DFT results

* ScGeMoO6 (No. 102): r²SCAN+U energy offset ΔE to the next same-spin valence band 0.39 eV
* Cs2PbFeCl6 (Immm): r²SCAN+U+rVV10 energy offset ΔE to the next same-spin valence band 0.13 eV
* Ra2CmSbO6 (No. 225): r²SCAN energy offset ΔE to the next same-spin valence band 0.16 eV
* Ca2Mn(BO3)2 (C2/m): r²SCAN+U energy offset ΔE to the next same-spin valence band 0.33 eV
* NaCoF3 (Pnma): r²SCAN+U energy offset ΔE to the next same-spin valence band 0.00 eV
* Tl3CeBi2Se6 (No. 12): r²SCAN+rVV10 energy offset ΔE to the next same-spin valence band 0.76 eV, splitting between the highest spin-up and highest spin-down valence states 0.72 eV
* PbIn2NpBr8 (P2/m): r²SCAN+rVV10 energy offset ΔE to the next same-spin valence band 0.15 eV
* Tl3Mg2CoF9 (P-3m1): r²SCAN+U energy offset ΔE to the next same-spin valence band 0.00 eV